Calculated properties

Formula  Symmetry  Case  Functional  Result
Pb3STeSe  C2/m  -1.2% (100) biaxial strain  r2SCAN+rVV10  hole effective mass (harmonic mean over directions) 0.128 m_0; energy difference ΔE with respect to the unstrained lattice 1.803 meV/atom; average in-plane stress (tensile positive) -0.822 GPa
rutile TaO2  P42/mnm  -  TASK  mean density of states in a window of roughly ±0.2 eV centred on EF 0.335 states/eV per atom